We ran r2SCAN on Zr₂NiGa₈ (P4/mmm, no. 123) and found that its magnitude of the Ni quadrupole coupling constant is 3.29 MHz and its highest Ni NQR frequency is 1.65 MHz. When Sr4Ti5Si4O22 (C2/m) is calculated with r2SCAN, the 3d orbital population per Ti atom (occupied states) is 1.9, the normalized first moment of the occupied Ti 3d projected density of states about the VBM is -3.30 eV, the 3p orbital population per Si atom (occupied states) is 0.9, the normalized first moment of the occupied Si 3p projected density of states about the VBM is -4.15 eV, the 2p orbital population per O atom (occupied states) is 5.1 and the normalized first moment of the occupied O 2p projected density of states about the VBM is -2.45 eV. We ran r2SCAN+rVV10 on CsH₂ICl₈ (P-1, no. 2) and found that its closest H–Cl contact distance is 1.30 Å, its closest I–Cl contact distance is 2.48 Å and its closest Cs–Cl contact distance is 3.59 Å. When Ca₆Zn₂In (Immm, no. 71) is calculated with r2SCAN, the Js is 0.003 T and the spin polarization at the Fermi level is -1 %. When LiTaSeS (P6₃mc, no. 186) is calculated with r2SCAN + SOC, the Eg (r2SCAN+SOC) is 0.76 eV. When Mg₃Au₂Ga₃ (Cmcm, no. 63) is calculated with r2SCAN, the single-crystal elastic constant C11 is 105 GPa, the single-crystal elastic constant C12 is 59.4 GPa, the single-crystal elastic constant C13 is 70.1 GPa, the single-crystal elastic constant C22 is 126 GPa, the single-crystal elastic constant C23 is 64.3 GPa and the single-crystal elastic constant C33 is 78.4 GPa. When lanthanum calcium borate (CaLa₂B₁₀O₁₉) (C2, no. 5) is calculated with HSE06, the computed bandgap energy is 7.6 eV. As measured, it has a band gap of 8.3 eV. When CaFeRh (Imma, no. 74) is calculated with r2SCAN, the worst-axis ρ0λ is 26.6 ×10⁻¹⁶ Ω m². We ran r2SCAN+U on Ca3Mn2V3O12 (Ia-3d) and found that its cell volume per atom is 12 Å³ per atom. We ran r2SCAN on BaAuAlSn₂ (I4mm, no. 107) and found that its cell volume per atom is 26 Å³ per atom. When Fe₂RuIr₆ (P-1, no. 2) is calculated with r2SCAN, the closest Fe–Ir contact distance is 2.64 Å, the shortest Ir–Ir distance is 2.65 Å and the closest Fe–Ru contact distance is 2.67 Å. When Mg₃Cu₄Ge₂ (P-62m, no. 189) is calculated with r2SCAN, the cell volume per atom is 15 Å³ per atom.